compound & case & functional & remark & O K-edge XANES onset energy at σ = 0.25 Mb [eV] & normalized first moment of the O K-edge XAS spectrum over 528–548 eV [eV] & energy of the 1st of 4 peaks in the oxygen K-edge X-ray absorption spectrum [eV] & O K-edge absorption peak energy (2nd of 4 peaks) [eV] & energy of the 3rd of 4 absorption maxima at the oxygen K edge [eV] & O K-edge XANES peak energy (peak 4 of 4) [eV] \\
\hline
low-density amorphous InGaZnO$_4$ (4.75 g/cm³) & O atom (neighbours Zn at 1.91 Å (which has 3 O), In at 2.10 Å (5 O), In at 2.10 Å (4 O); 2.87 Å from the defect) at an O vacancy (charge 0; the missing O was bonded to 2 In, 1 Ga and 1 Zn; nearest metals Zn at 1.8 Å, Ga at 1.9 Å, In at 2.6 Å, In at 2.6 Å and Ga at 3.3 Å), smeared by 1 eV, energy axis anchored to the peak position measured for ZnO & r2SCAN with a full core hole & such values missed their lab check; a learned potential made the glass & 531.40 & 538.47 & 532.7 & 536.5 & 539.7 & 544.5 \\